| Crystal | Case | Method | Remark | Result |
|---|---|---|---|---|
| otherwise chlorine-terminated Si(001)-2×1 surface | reaction NH3(g) → NH2* + H* (dissociative adsorption) at the two atoms of one dimer (bare Si and bare Si), 2.36 nm² cell | transition-state theory on HSE06-D3(BJ)//r²SCAN+rVV10 with a CCSD(T) cluster correction | r2SCAN+rVV10 missed its lab check on barriers | log10(kf/s⁻¹) at 400 °C starting from the adsorbed pre-reaction complex 4.8; log10(kf/s⁻¹) at 600 °C starting from the adsorbed pre-reaction complex 6.7; log10(kf/s⁻¹) at 800 °C starting from the adsorbed pre-reaction complex 7.9; log10(kf/s⁻¹) at 1000 °C starting from the adsorbed pre-reaction complex 8.7 |
| amorphous SiO2 with 4.1 OH/nm² | reaction O-H* + O-Hf(C5H5)(NMe2)2* → (O)2Hf(C5H5)(NMe2)* + HNMe2 (later ligand exchange; following O-H* + HfCp(NMe2)3 → O-Hf(C5H5)(NMe2)2* + HNMe2; the grafted Hf is bonded to one O of the surface), 1.45 nm² cell | transition-state theory on RPBE//r²SCAN+rVV10 | r2SCAN+rVV10 missed its lab check on barriers; one patch of a glass that a learned potential made | log₁₀ of the first-order rate constant for barrier crossing at 100 °C, in s⁻¹ 7.4; log₁₀ of the first-order rate constant for barrier crossing at 200 °C, in s⁻¹ 8.6; log₁₀ of the first-order rate constant for barrier crossing at 300 °C, in s⁻¹ 9.3; log₁₀ of the first-order rate constant for barrier crossing at 400 °C, in s⁻¹ 9.8 |
| Ir(111) bearing 1.0 terrace F per nm² | etch step *Ir + *F → IrF(g) (the Ir is an adatom, and takes F from the terrace), 1.02 nm² cell | transition-state theory on r²SCAN+rVV10 | not checked against measurements; another form of the site takes a further ligand with no barrier; the products lie above the transition state; the saddle may be that of another motion | log10 of the barrier-crossing rate constant in s⁻¹ at 25 °C 8.0; log10 of the barrier-crossing rate constant in s⁻¹ at 250 °C 10.0; log10 of the barrier-crossing rate constant in s⁻¹ at 600 °C 11.0 |
| H-covered Si0.25Ge0.75(001), 2×1 reconstructed | reaction H* + H* → H2(g) (recombinative desorption) at neighbouring atoms of two dimers in one row (Si-H and Si-H), 2.51 nm² cell | transition-state theory on RPBE//r²SCAN+rVV10 | r2SCAN+rVV10 missed its lab check on barriers; one random arrangement of the alloy | log₁₀ of the first-order rate constant for barrier crossing at 300 °C, in s⁻¹ -4.5; log₁₀ of the first-order rate constant for barrier crossing at 400 °C, in s⁻¹ -1.7; log₁₀ of the first-order rate constant for barrier crossing at 500 °C, in s⁻¹ 0.3 |
| hydrogen-passivated silicon (001) 2×1 surface with one buried As atom just under the reaction site | reaction H* + H* → H2(g) (recombinative desorption) at the two atoms of one dimer (Si-H and Si-H), 2.36 nm² cell | transition-state theory on r²SCAN+rVV10 | this method missed its lab check on barriers | log₁₀ of the first-order rate constant for barrier crossing at 400 °C, in s⁻¹ -2.4; log₁₀ of the first-order rate constant for barrier crossing at 600 °C, in s⁻¹ 1.3; log₁₀ of the first-order rate constant for barrier crossing at 800 °C, in s⁻¹ 3.7; log₁₀ of the first-order rate constant for barrier crossing at 1000 °C, in s⁻¹ 5.4 |
| pristine wurtzite ZnO(10-10) | ligand transfer O* + COCl2 → O-COCl* + Cl*, which hands Cl to a top Zn atom (originally bonded to 3 O), 1.34 nm² cell | transition-state theory on r²SCAN+rVV10 | not checked against measurements | log10 of the rate coefficient in s⁻¹ for crossing the activation barrier from the adsorbed state, 150 °C 11.5; log10 of the rate coefficient in s⁻¹ for crossing the activation barrier from the adsorbed state, 250 °C 11.6; log10 of the rate coefficient in s⁻¹ for crossing the activation barrier from the adsorbed state, 350 °C 11.7 |
| hydroxylated α-Al2O3(0001) surface (15.3 bridging OH nm⁻²) | reaction O-H* + Al(OiPr)3 → O-Al(OiPr)2* + iPrOH (first ligand exchange), 1.37 nm² cell | transition-state theory on ωB97M-V//r²SCAN+rVV10 | r2SCAN+rVV10 missed its lab check on barriers; the products lie above the transition state | lg(k/s⁻¹), adsorbed state → TS, at 100 °C 8.0; lg(k/s⁻¹), adsorbed state → TS, at 200 °C 9.1; lg(k/s⁻¹), adsorbed state → TS, at 300 °C 9.7; lg(k/s⁻¹), adsorbed state → TS, at 400 °C 10.2 |
| Si(001)-(2×1):H surface with SB steps of the nonrebonded type, bare only at the reaction site | reaction Cl* + H* → HCl(g) (recombinative desorption) at two neighbouring atoms of a step's edge (Ge-Cl and Ge-H), 4.73 nm² cell | transition-state theory on HSE06-D3(BJ)//r²SCAN+rVV10 | r2SCAN+rVV10 missed its lab check on barriers; a spin crossing wasn't calculated; a state with two lone dangling bonds may have a lower, spin-polarized form; the products lie above the transition state; the saddle may be that of another motion | log₁₀ of the first-order rate constant for barrier crossing at 400 °C, in s⁻¹ -2.5; log₁₀ of the first-order rate constant for barrier crossing at 600 °C, in s⁻¹ 1.3; log₁₀ of the first-order rate constant for barrier crossing at 800 °C, in s⁻¹ 3.8; log₁₀ of the first-order rate constant for barrier crossing at 1000 °C, in s⁻¹ 5.4 |